Computed values

Co2Al2Si in P-3m1 (+2% uniaxial strain along [0001]) was studied in PBEsol+DMFT, where its highest long-lived on-site d-electron moment in the paramagnetic (PM) phase equals 0.106 Bohr magnetons, its maximum equal-time d-shell moment equals 1.316 Bohr magnetons and its quasiparticle mass enhancement 1/Z equals 1.267. Within DFT-PBEsol, CsNaPdH2 in I4mm (-0.75% biaxial strain in the (001) plane) (remark: doubtful) is found to have a mean electronic dielectric constant ε_∞ of 8.503 and a long-wavelength refractive index n_∞ averaged over polarisation directions of 2.916. Within DFT-r2SCAN, AuCaY2Zn2 in I4mm is found to have a density of electronic states g(E) within roughly 0.4 eV on either side of the Fermi level of 0.623 states/eV per atom. Within DFT-PBEsol, Hf2TiNi in P4mm is found to have a volume per atom of 17.1 Å3/atom. Y2AlInO6 in Cm (-1% biaxial strain in the (100) plane) was studied in DFT-PBEsol, where its calculated smallest valence-to-conduction band gap at the same k-point equals 2.835 eV. GaInNSb in Pm (same cell size and shape as InGaNAs) was studied in DFT-r2SCAN, where its density of electronic states g(E) within roughly 0.2 eV on either side of the Fermi level equals 0.298 states/eV per atom. B2V3 in P4/mbm was studied in DFT-HSE06 (remark: doubtful: it includes the strain energy of another functional's geometry), where its formation energy from the elements equals -0.89 eV per atom. Measurements on it find a formation enthalpy of -0.62965 eV/atom (298 K). AgCu3Ni2 in P6/mmm was studied in DFT-r2SCAN, where its calculated energy band gap equals 0.00 eV. Li2CaI4 in Cmmm was studied in r²SCAN+D3(BJ), where its static dielectric constant equals 15.1. Within DFT-HSE06, AlAs4B3 in R3m (under an applied pressure of 20 GPa) is found to have a density of electronic states g(E) within roughly 0.2 eV on either side of the Fermi level of 0.071 states/eV per atom. Within TPSSh, MgCd3Se2Te2 in Cmm2 is found to have a calculated energy band gap of 1.64 eV. Within DFT (LDA), BaBiLuO6Sr in F-43m is found to have a mean electronic dielectric constant ε_∞ of 4.840, a long-wavelength refractive index n_∞ averaged over polarisation directions of 2.200 and a birefringence Δn (n_e − n_o) of 0.000.